Ga6AlAs6Sb (Cm), at 4 GPa by DFT (PBEsol) => lattice constant a 13.25 Å, lattice constant b 4.000 Å, lattice constant c 11.99 Å, density 5.340 g/cm³, mean distance to the nearest neighbour 2.432 Å, shortest distance from Al to its first shell of neighbours 2.411 Å
Dy₄NiAs (P4/mcc) by DFT (PBE) => lattice constant a 6.832 Å, lattice constant c 6.387 Å
Si₂GeSn (Cm), uniaxial [100] strain of -1.2% by DFT (LDA) => lattice constant a 20.89 Å, lattice constant b 4.005 Å, lattice constant c 7.068 Å, density 4.412 g/cm³, mean distance to the nearest neighbour 2.416 Å, shortest distance from Ge to its first shell of neighbours 2.414 Å
Mo₄S₅Se₃ (P3m1) by PBE+D3(BJ) => lattice constant a 3.195 Å, lattice constant c 24.64 Å, density 5.952 g/cm³, mean distance to the nearest neighbour 2.433 Å, shortest distance from Se to its first shell of neighbours 2.520 Å, longest distance from Se to its first shell of neighbours 2.521 Å